formula  space group  system  method  remark  result
IrNiSi  P4/nmm, no. 129  neutral Ir-site vacancy (V_Ir), pure-element reservoirs, 24-atom supercell  MACE-MPA-0 (machine-learned potential)  -  energy of formation 0.73 eV
CsPbTlBr6  P312, no. 149  (11-20) slab, 15.1 Å thick film  HSEsol+SOC  -  ionization energy 7.26 eV
Au2Ag3  R-3m, no. 166  -  PET-MAD-S 1.6 (machine-learned potential)  -  lowest zone-centre optic mode frequency (negative when imaginary) 32.21 cm⁻¹
TaCu2Al  P4mm  -  PBEsol  -  density of electronic states g(E) within roughly 0.2 eV on either side of the Fermi level 0.362 states/eV per atom; average electron speed at the Fermi level 5.948 10⁵ m/s; G_H 71.61 GPa; VRH Young's modulus 187.8 GPa; C11 263.9 GPa; C12 106.7 GPa
HfPdAu2  Pmmn, no. 59  -  PBEsol  -  heat of formation -0.66 eV atom⁻¹
VCu4Ru4  I4/mmm  -  PBEsol  doubtful: the cell and its end members may not have kept one structure  ΔE_mix vs. I4/mmm VRu8 and I4/mmm VCu8 68.58 meV atom⁻¹
La2MnIr3  R-3m  neutral La-on-Mn antisite, 24-atom cell, from the pure elements  MACE-MPA-0 (machine-learned potential)  -  energy of formation 1.34 eV
H6AlO4Br  C2/c, no. 15  S-on-Br substitution (S_Br), 1 in every 4 substituted  PBEsol  -  net spin magnetization integrated over the cell 1 μ_B; maximum local spin moment 0.565 μ_B
Ru5Pt  P-62m, no. 189  neutral antisite Ru on the Pt sublattice (Ru_Pt), Ru-rich limit, 36-atom supercell  r²SCAN+SOC  -  energy of formation -0.16 eV
MnCu2Al Heusler alloy  Fm-3m  Si substituting for Al, 25% Si  PBEsol+DMFT  -  largest local d moment surviving at long times in the paramagnet 3.341 μ_B; largest instantaneous d-electron local moment 3.514 μ_B
Ba2SeH2  P-3m1  (10-11) surface, 6.9 Å film  BLYP  -  ionization energy 3.07 eV
ZnAl2Te4  P-42m  -  HSE06  -  calculated widest gap in the density of states around E_F 2.346 eV; calculated electronic gap between occupied and empty levels 2.346 eV
La3Pt4Zn2Cd2  Imm2, no. 44  -  PBEsol  -  heat of formation -0.77 eV atom⁻¹
Y2BiSbO6  R3, no. 146  -  r²SCAN  -  electron effective mass m* 0.66 m₀
HfSnS2Te2  P3m1, no. 156  As-on-Te substitution (As_Te) (site 4 of 4), 1 in every 12 substituted  HSE06+D3(BJ)  -  density of electronic states g(E) within roughly 0.4 eV on either side of the Fermi level 0.193 states/eV per atom
MgCrF6  P312, no. 149  -  PBEsol  -  C13 40.08 GPa; C33 128.4 GPa; C44 49.71 GPa; maximum local spin moment 1.712 μ_B; polycrystalline Poisson's ratio ν (Hill average) 0.240; longitudinal sound velocity v_l (polycrystalline) 5.591 km/s
V4CrW  P2/m, no. 10  -  SevenNet-l3i5 (machine-learned potential)  -  Debye temperature from elastic wave velocities 329.6 K
AgIn2SbTe2  Cm  Ge substituting for In, 1 in 12  HSE06  doubtful: it includes the strain energy of another functional's geometry  ΔE_sub 1.53 eV
Li2GeO3  Imm2, no. 44  -  r²SCAN  -  harmonic average of the effective mass of holes over crystal directions 2.193 m₀
Mg2ZnAs2  P3m1, no. 156  -  PBEsol  -  calculated widest gap in the density of states around E_F 0.451 eV; calculated electronic gap between occupied and empty levels 0.451 eV
HfZr2Pd  P4/mmm, no. 123  Cu-on-Pd substitution (Cu_Pd), 1 in every 8 substituted  r²SCAN  -  ΔE_sub 1.09 eV
Y2Cu3GaGe4  P-4m2, no. 115  -  HSE06  -  density of electronic states g(E) within roughly 0.4 eV on either side of the Fermi level 0.152 states/eV per atom
ordered W0.5Mo0.5S2  -  atomically thin sheet  r²SCAN  -  ionization energy 5.99 eV
In4Ga4SSe7  Cm  neutral S-on-In antisite (site 3 of 4), 48-atom cell, from the pure elements  HSE06+D3(BJ)  doubtful: it includes the strain energy of another functional's geometry  energy of formation 2.39 eV